Calculated properties

formula, space group, case, theory, cell volume per atom [Å3/atom]
Mg2Bi3As (magnesium bismuth arsenide), #5, -, SCAN+rVV10, 30.0
Sr2Ca2Mg2AsP3, Cm, -, HISS, 25.2
Au2ZnSiO4, #82, -, SevenNet-l3i5 (machine-learned potential), 13.9
TiMoN2 (titanium molybdenum nitride), #149, -, r²SCAN, 9.8
Ca2NI, #194, at 0.5 GPa, PBEsol, 21.8
HfWGaC, P-3m1, -, PBEsol, 14.4
Zr-Pd-Au compound ZrPd3Au2, #65, +1% biaxial strain in the (001) plane, PBEsol, 16.2
NiAl4Ge (nickel aluminum germanide), #123, -, LAK, 17.0
Sc2InAlN4 (scandium indium aluminum nitride), #65, -, r²SCAN, 10.9
InCdSb (indium cadmium antimonide), #186, -, PET-MAD-S 1.6 (machine-learned potential), 28.0
PdIn2, R-3m, -, PBEsol, 20.2
Ta-Au compound TaAu5, #12, at 3 GPa, LDA, 16.5
K4PdPtS4 (potassium palladium platinum sulfide), #8, -, PET-OMAD-S (machine-learned potential), 24.3
YSbV2O8, #119, -, HSE06, 13.4
MgPdZn2, I4/mmm, -, optB86b-vdW, 14.9
Sr-Ti-Pt-Ga compound SrTiPt2Ga, #119, -0.5% biaxial strain in the (001) plane, r2SCAN-L, 20.3